Formula & Symmetry & System & Theory & Result \\
\hline
NbZrF6 & Fm-3m, No. 225 & biaxial ε_∥ = +1%, (111) plane & DFT-PBE & D(E) averaged from about 0.2 eV below to about 0.2 eV above E_F 1.090 states/eV per atom; strain energy 0.220 meV per atom; mean in-plane stress σ_∥ (positive = tensile) 0.212 GPa \\
CrWB8 & C2/m, No. 12 & - & DFT (LDA) & D(E) averaged from about 0.2 eV below to about 0.2 eV above E_F 0.110 states/eV per atom \\